Compound & Space group & Case & Method & Remark & Result \\
\hline
anosovite-type tantalum(V) nitride & - & arsenic-on-nitrogen substitution (AsN), on the 8f site with 4 Ta neighbours at a mean 2.12 Å & DD-RSH-CAM & this charge state isn't settled & nearest-neighbour As–N distance, charge state +6 1.82 angstrom; off-center displacement of As (charge state +6) 2.46 angstrom; nearest-neighbour As–N distance, charge state +5 1.84 angstrom; off-center displacement of As (charge state +5) 2.19 angstrom; nearest-neighbour As–N distance, charge state +4 1.89 angstrom; off-center displacement of As (charge state +4) 2.12 angstrom \\
ScAl7N8 & Cm & interstitial As, an ordered alloy & DFT (r2SCAN) & - & nearest-neighbour As–N distance, charge state +5 1.79 angstrom; nearest-neighbour As–N distance, charge state +3 1.83 angstrom; nearest-neighbour As–N distance, charge state +1 1.75 angstrom; nearest-neighbour As–N distance, charge state 0 1.81 angstrom; nearest-neighbour As–N distance, charge state -1 1.91 angstrom \\